## C3MoZr2 [P3m1]
PET-OMat-S (machine-learned potential) results
G_VRH: 34.12 GPa
E_Hill: 95.45 GPa
elastic stiffness c11: 219.5 GPa
elastic stiffness c12: 143.5 GPa
elastic stiffness c13: 123.8 GPa
elastic stiffness c33: 197.4 GPa

## La5YAu4Zn2 [I4mm]
MACE-MPA-0 (machine-learned potential) results
G_VRH: 19.71 GPa
E_Hill: 53.09 GPa
max. Γ phonon freq. (computed cell): 118.9 1/cm
energy of mixing ΔE_mix (reference states: Y3Au2Zn and La3Au2Zn, both in space group P4/mmm): 7.180 meV/atom
isotropic Poisson ratio (VRH): 0.346
aggregate compressional wave velocity VP: 3.063 km s⁻¹

## Pd2Ta5 [I4/mmm]
EAM (force field) results
G_VRH: 56.46 GPa
E_Hill: 153.2 GPa
elastic stiffness c11: 224.1 GPa
elastic stiffness c12: 158.2 GPa
elastic stiffness c13: 156.5 GPa
elastic stiffness c33: 213.8 GPa

## Ga3Al2P2Sb3 [R3m]
DFT (PBEsol) results
G_VRH: 36.16 GPa
E_Hill: 91.12 GPa
elastic stiffness c11: 117.9 GPa
elastic stiffness c12: 39.21 GPa
elastic stiffness c13: 31.90 GPa
elastic stiffness c33: 127.2 GPa

## Cd3GaSr [I4mm]
MACE-MPA-0 (machine-learned potential) results
G_VRH: 16.84 GPa
E_Hill: 43.90 GPa
elastic stiffness c11: 53.18 GPa
elastic stiffness c12: 22.44 GPa
elastic stiffness c13: 31.75 GPa
elastic stiffness c33: 60.02 GPa

## AuCs2NaO [P4/mmm]
DFT (PBEsol) results
G_VRH: 11.06 GPa
E_Hill: 27.97 GPa
elastic stiffness c11: 39.29 GPa
elastic stiffness c12: 7.22 GPa
elastic stiffness c13: 8.97 GPa

## gamma-titanium aluminide
PET-OMAD-S (machine-learned potential) results
G_VRH: 62.83 GPa
E_Hill: 157.4 GPa
isotropic Poisson ratio (VRH): 0.253
aggregate compressional wave velocity VP: 6.942 km s⁻¹
polycrystalline shear wave velocity: 3.994 km s⁻¹
Debye temperature from elastic constants: 526.5 K
measured: TiAl (γ, P4/mmm): shear modulus = 75.7 GPa (298 K), Young's modulus = 175 GPa, Poisson's ratio = 0.238

## AlGeSiZr2 [Imm2]
PET-OMat-S (machine-learned potential) results
G_VRH: 61.78 GPa
E_Hill: 158.0 GPa
isotropic Poisson ratio (VRH): 0.279
aggregate compressional wave velocity VP: 5.913 km s⁻¹
polycrystalline shear wave velocity: 3.275 km s⁻¹
Debye temperature from elastic constants: 415.4 K

## As3Ga7P4 [R3m]
PET-OMAD-S (machine-learned potential) results
G_VRH: 41.38 GPa
E_Hill: 104.2 GPa
elastic stiffness c11: 135.9 GPa
elastic stiffness c12: 45.64 GPa
elastic stiffness c13: 35.52 GPa
elastic stiffness c33: 144.3 GPa

## Ba2Sr3Pd [Immm]
PET-OMAD-S (machine-learned potential) results
G_VRH: 8.65 GPa
E_Hill: 21.09 GPa
isotropic Poisson ratio (VRH): 0.219
aggregate compressional wave velocity VP: 2.528 km s⁻¹
polycrystalline shear wave velocity: 1.516 km s⁻¹
Debye temperature from elastic constants: 138.0 K

## GaAlBP3 [Imm2]
PET-MAD-S 1.6 (machine-learned potential) results
G_VRH: 68.57 GPa
E_Hill: 167.8 GPa
isotropic Poisson ratio (VRH): 0.224
Vickers hardness predicted by an empirical model: 10.35 GPa
aggregate compressional wave velocity VP: 7.740 km s⁻¹
polycrystalline shear wave velocity: 4.617 km s⁻¹

## BiSb7 [R3m]
MACE-MPA-0 (machine-learned potential) results
G_VRH: 14.46 GPa
E_Hill: 38.18 GPa
max. Γ phonon freq. (computed cell): 157.5 1/cm
mixing enthalpy (reference states: Bi and Sb, both in space group R-3m): 2.503 meV/atom
isotropic Poisson ratio (VRH): 0.320
aggregate compressional wave velocity VP: 2.863 km s⁻¹

## HNbS2 [R3m]
PET-MAD-S 1.6+D3(BJ) (machine-learned potential) results
G_VRH: 29.91 GPa
E_Hill: 76.29 GPa
elastic stiffness c11: 237.6 GPa
elastic stiffness c12: 78.55 GPa
elastic stiffness c13: 14.62 GPa
elastic stiffness c33: 34.96 GPa

## F8MgO2V2 [C2/m]
rVV10 results
G_VRH: 9.41 GPa
E_Hill: 25.01 GPa
isotropic Poisson ratio (VRH): 0.329

## F6InLa [Fm-3m]
DFT (PBEsol) results
G_VRH: 26.08 GPa
E_Hill: 70.11 GPa
elastic stiffness c11: 189.7 GPa
elastic stiffness c12: 17.56 GPa
elastic stiffness c44: 8.18 GPa

## vacancy-ordered double perovskite rubidium hexachlorotitanate
DFT (PBEsol) results
G_VRH: 7.45 GPa
E_Hill: 18.98 GPa
elastic stiffness c11: 21.06 GPa
elastic stiffness c12: 10.41 GPa
elastic stiffness c44: 9.34 GPa

## Ag3AuSe2 [R32]
PET-OMat-S (machine-learned potential) results
G_VRH: 5.35 GPa
E_Hill: 15.33 GPa
elastic stiffness c11: 64.79 GPa
elastic stiffness c12: 45.95 GPa
elastic stiffness c13: 22.84 GPa
elastic stiffness c33: 47.75 GPa

## BaTa2O6 (barium metatantalate) [P-31m]
PET-OMat-S (machine-learned potential) results
G_VRH: 35.65 GPa
E_Hill: 94.26 GPa
elastic stiffness c11: 203.9 GPa
elastic stiffness c12: 106.9 GPa
elastic stiffness c13: 44.86 GPa
elastic stiffness c33: 90.86 GPa

## Au5Pt3 [P4/mmm]
MACE-MPA-0 (machine-learned potential) results
G_VRH: 34.28 GPa
E_Hill: 96.17 GPa
elastic stiffness c11: 227.3 GPa
elastic stiffness c12: 116.8 GPa
elastic stiffness c13: 151.1 GPa
elastic stiffness c33: 192.2 GPa

## CdMgS4Zn2 [Amm2]
MACE-MPA-0 (machine-learned potential) results
G_VRH: 23.69 GPa
E_Hill: 63.00 GPa
isotropic Poisson ratio (VRH): 0.330
aggregate compressional wave velocity VP: 5.033 km s⁻¹
polycrystalline shear wave velocity: 2.538 km s⁻¹
Debye temperature from elastic constants: 300.9 K

## TiHfSb [I4/mmm]
PET-MAD-S 1.6 (machine-learned potential) results
G_VRH: 39.75 GPa
E_Hill: 104.6 GPa
elastic stiffness c11: 120.2 GPa
elastic stiffness c12: 75.44 GPa
elastic stiffness c13: 65.89 GPa
elastic stiffness c33: 221.6 GPa

## zinc-blende copper(I) iodide, at a pressure of 1 GPa
PET-OMAD-S (machine-learned potential) results
G_VRH: 14.74 GPa
E_Hill: 40.52 GPa
elastic stiffness c11: 64.49 GPa
elastic stiffness c12: 48.38 GPa
elastic stiffness c44: 22.07 GPa
isotropic Poisson ratio (VRH): 0.374
measured: CuI (sphalerite, F-43m) at ambient pressure: C11 = 45.1 GPa, C12 = 30.7 GPa, C44 = 18.2 GPa

## Se5Te3Zn8 [P3m1]
PET-OMAD-S (machine-learned potential) results
G_VRH: 25.17 GPa
E_Hill: 65.70 GPa
elastic stiffness c11: 90.90 GPa
elastic stiffness c12: 41.96 GPa
elastic stiffness c13: 32.86 GPa
elastic stiffness c33: 108.3 GPa

## AuClRb2 [Fm-3m]
PET-OMat-S (machine-learned potential) results
G_VRH: 6.07 GPa
E_Hill: 15.78 GPa
elastic stiffness c11: 30.27 GPa
elastic stiffness c12: 4.62 GPa
elastic stiffness c44: 3.48 GPa
isotropic Poisson ratio (VRH): 0.300